Simulation summary

ScWReO8 (P3m1) was studied in DFT-r2SCAN, where its electron effective mass equals 2.72 mₑ. Within DFT-r2SCAN, CaThGe3 (P-4m2) is found to have a calculated density of 6.84 g/cc, an atomisation energy per atom of 4.61 eV atom⁻¹ and a density of states at the Fermi level of 0.388 per eV per atom. Within DFT-r2SCAN, AlB2-type NbB2 (P6/mmm) is found to have a mean atomic volume of 9 Å³/atom. Rh3Be2Ge (P-3m1) was studied in DFT-r2SCAN, where its net spin moment equals 0.0 μ_B/atom.